formula, space group, case, theory, true tensile stress (at 15% tensile strain) [GPa], true tensile stress (at 17.5% tensile strain) [GPa]
W, Im3̄m, "ordered substitutional alloy with Sb occupying 1/16 of the W sites, neutral W₁₅Sb supercell, space group Pm-3m, uniaxial tension along [100], transverse stresses relaxed", r2SCAN meta-GGA, 25.1, 24.2